* AlP(110) [F-43m]/HfPdSn(110) [F-43m]: r²SCAN+rVV10 work of separation 1.87 J/m², shortest distance across 2.46 Å, interface dipole 0.30 eV
* V-terminated V3Si(001) (A15 structure) covered by Nb(110): r²SCAN+rVV10 work of separation 4.40 J/m², work of adhesion (at most twice the metal's surface energy) 4.40 J/m², contact angle 39 degrees, spacing 1.53 Å
* Pnma Ir2Si(001) on P-3m1 TiTe2(0001): r²SCAN+rVV10 work of separation 1.12 J/m², shortest distance across 2.60 Å, contact potential 0.21 eV
* NbP(101) [I4_1md]/CaP(10-10) [P-62m]: r²SCAN+rVV10 (remark: this method failed a lab check: work of separation) work of separation 1.89 J/m²
* Pnnm CuSe2(101) on Pnnm RuAs2(101): r²SCAN+rVV10 (remark: this method failed a lab check: work of separation) work of separation 1.66 J/m²
* P-3m1 La2O3(01-11) on R-3 ZnSnF6(01-12): r²SCAN+rVV10 work of separation 1.15 J/m², shortest distance across 1.91 Å, interface dipole -2.26 eV
* SrSn(010) [Cmcm]/Mo3Ga(110) [Pm-3n]: r²SCAN+rVV10 work of separation 2.05 J/m², shortest distance across 2.76 Å, contact potential -1.77 eV
* InN(11-20) [P6_3mc]/AlGaAs2(100) [P-4m2] [zincblende (110)]: r²SCAN+rVV10 work of separation 1.57 J/m², shortest distance across 1.85 Å, interface dipole -0.66 eV
* Fe3O4(100) [Fd-3m]/Al(100) [Fm-3m]: r²SCAN+rVV10 work of separation 2.07 J/m², shortest distance across 1.78 Å, contact potential 0.51 eV
* Pd2Si(11-21) [P-62m]/Ba3As2O8(0001) [R-3m]: r²SCAN+rVV10 (remark: this method failed a lab check: work of separation) work of separation 0.61 J/m²
* Pm-3m TlBr(110) on F-43m AlSb(110): r²SCAN+rVV10 work of separation 0.46 J/m², shortest distance across 2.44 Å, interface dipole -1.16 eV
* Fm-3m VN(100) on Pnma LaLuO3(100): r²SCAN+rVV10 (remark: this method failed a lab check: work of separation) work of separation 1.26 J/m²
* PdAs2(100) [Pa-3]/GeTe(100) [Fm-3m]: r²SCAN+rVV10 (remark: this method failed a lab check: work of separation) work of separation 1.06 J/m²
* 4H SiC(10-10)/SiSe2(100) [Ibam]: r²SCAN+rVV10 work of separation 0.58 J/m², shortest distance across 1.98 Å, interface dipole -0.30 eV
* Cmcm BaPd(010) on Pcca BiGaO3(100): r²SCAN+rVV10 (remark: this method failed a lab check: work of separation) work of separation 1.24 J/m²
* P4/mbm RbAlF4(001) on P63/mmc LiNbO2(0001): r²SCAN+rVV10 work of separation 0.82 J/m², shortest distance across 1.98 Å, interface dipole -1.78 eV
* LiNbO3(11−20) (lithium niobate structure) covered by Nb(110): r²SCAN+rVV10 (remark: this method failed its lab check) work of separation 2.30 J/m², work of adhesion (at most twice the metal's surface energy) 2.30 J/m², contact angle 94 degrees
* BaCu2Se2(001) [Pnma]/PbTiO3(100) [P4mm]: r²SCAN+rVV10 work of separation 0.93 J/m², shortest distance across 2.52 Å, interface dipole -0.62 eV
* Fm-3m ThGe(100) on Pnma PtSi(100): r²SCAN+rVV10 work of separation 2.33 J/m², shortest distance across 2.33 Å, contact potential -1.34 eV
* BaMg2As2(0001) [P-3m1]/Sc2Se3(001) [Fddd]: r²SCAN+rVV10 work of separation 0.67 J/m², shortest distance across 2.54 Å, interface dipole -0.75 eV
* P6/mmm YSi2(10-11) on P21/m ZrSe3(001): r²SCAN+rVV10 (remark: this method failed a lab check: work of separation) work of separation 0.74 J/m²
* CaZrO3(100) [Pnma]/Bi2GeO5(110) [Cmc2_1]: r²SCAN+rVV10 work of separation 1.59 J/m², shortest distance across 2.08 Å, interface dipole 0.70 eV
* TiW(100) [Fd-3m] [bcc (100)]/Ba2HfS4(001) [I4/mmm]: r²SCAN+rVV10 (remark: this method failed a lab check: work of separation) work of separation 1.32 J/m²
* RuAl(110) [Pm-3m]/Pr2O3(0001) [P-3m1]: r²SCAN+rVV10 (remark: this method failed a lab check: work of separation) work of separation 1.46 J/m²